[drift-diffusion with the PBEsol/HSE06 barrier] TiN/HfO2 (2.9 nm)/SiO2 (0.4 nm) with 1 Al and 1 Y in the cap plane and 1 Pt in the contact plane: gate threshold voltage = 0.0975 V, channel sheet density Ns = 10.1 10¹²/cm²
[r2SCAN] TiC on 1.8 nm HfO2 and 0.7 nm SiO2, cap plane with 1 Sc, oxygen plane with 3 N, contact plane with 4 Hf: gate threshold voltage = -0.104 V, log10 gate leakage = -2.17 A/cm², channel sheet density Ns = 12.9 10¹²/cm², EWF = 4.10 eV